| formula | case | functional | remark | result |
|---|---|---|---|---|
| melt-quenched amorphous InGaZnO4 (quench rate 270 K/ps) | O atom (bonded to 1 In, 1 Ga and 1 Zn; 2.80 Å from the defect) at interstitial H (charge -1; as H on metal; nearest metals Zn at 1.7 Å, In at 1.9 Å, Ga at 2.9 Å, In at 3.1 Å and Ga at 3.5 Å) | r2SCAN | such values missed their lab check; a learned potential made the glass; usually not the lowest form at this charge; includes a lasting rearrangement of the glass | ¹⁷O quadrupolar coupling constant C_Q 3.69 MHz; asymmetry ηQ of the quadrupole coupling tensor 0.39 |
| amorphous indium gallium zinc oxide with an atomic ratio of In:Ga:Zn = 4:1:1 | O atom (bonded to 4 In; 2.59 Å from the defect) at an O vacancy holding two H (charge 0; as two H on metals; the missing O was bonded to 3 In and 1 Ga; nearest metals In at 2.2 Å, In at 2.2 Å, In at 2.2 Å, Ga at 2.3 Å and In at 3.1 Å) | HSE06 on r2SCAN geometries | such values missed their lab check; a learned potential made the glass | ¹⁷O quadrupolar coupling constant C_Q 3.11 MHz |
| amorphous indium gallium zinc oxide with an atomic ratio of In:Ga:Zn = 3:1:2 | O atom (bonded to 1 In and 2 Zn; 3.45 Å from the defect) at an O vacancy (charge +2; the missing O was bonded to 1 In, 1 Ga and 2 Zn; nearest metals Ga at 1.9 Å, In at 2.4 Å, Zn at 2.4 Å, Zn at 2.9 Å and Zn at 3.0 Å) | HSE06 on r2SCAN geometries | such values missed their lab check; a learned potential made the glass; includes a lasting rearrangement of the glass | ¹⁷O quadrupolar coupling constant C_Q 4.55 MHz |
| amorphous indium gallium zinc oxide with an atomic ratio of In:Ga:Zn = 4:2:3 | O atom (bonded to 2 In and 1 Zn; 2.88 Å from the defect) at interstitial H (charge -1; as a hydroxyl; nearest metals Ga at 2.4 Å, Zn at 2.5 Å, Ga at 2.8 Å, Ga at 2.9 Å and In at 3.0 Å) | HSE06 on r2SCAN geometries | such values missed their lab check; a learned potential made the glass; it may ionize in a larger cell; metals trap two of the electrons, and in HSE06 such forms are almost never as stable as charge +1; includes a lasting rearrangement of the glass | ¹⁷O quadrupolar coupling constant C_Q 6.07 MHz |